First-principles data

* Cu4Pt5Pd (space group P4/mmm): r²SCAN ρλ along the worst axis 10.7 ×10⁻¹⁶ Ω m², transport spin polarisation 7 %
* Ga2Pt2ThLi (space group P-3m1): r²SCAN ρλ along the worst axis 18.6 ×10⁻¹⁶ Ω m²
* Rh3Ni2Y (space group P6/mmm): r²SCAN ρλ along the worst axis 8.64 ×10⁻¹⁶ Ω m²
* AuIrY2C (space group P4/mmm): r²SCAN ρλ along the worst axis 20.0 ×10⁻¹⁶ Ω m²
* Pt4ZrLa2Ge3 (space group P-4m2): r²SCAN ρλ along the worst axis 32.4 ×10⁻¹⁶ Ω m²
* Zn3ScCa2 (space group Cmmm): r²SCAN ρλ along the worst axis 21.4 ×10⁻¹⁶ Ω m²
* MgLaB (space group Cmcm): r²SCAN ρλ along the worst axis 27.3 ×10⁻¹⁶ Ω m²
* rhombohedral perovskite NiPrO3: r²SCAN+U ρλ along the worst axis 35.2 ×10⁻¹⁶ Ω m², transport spin polarisation 100 %
* WMo3 (space group Cm): r²SCAN ρλ along the worst axis 8.86 ×10⁻¹⁶ Ω m²
* MgNiRhO4 (space group Imma): r²SCAN+U ρλ along the worst axis 42.5 ×10⁻¹⁶ Ω m², transport spin polarisation 100 %
* FePt2Ag (space group R-3m): r²SCAN ρλ along the worst axis 15.2 ×10⁻¹⁶ Ω m², transport spin polarisation 19 %
* TiGe (space group Cmcm): r²SCAN ρλ along the worst axis 24.4 ×10⁻¹⁶ Ω m²